Calculated properties

- SnGeSiS₆ in Cc, -3% biaxial strain in the (001) plane: PBEsol theoretical band gap Eg 1.62 eV
- ordered Cs₀.₅K₀.₅Cl in R3̄m, +1% biaxial strain in the (0001) plane: PBE0@PBE theoretical band gap Eg 7.07 eV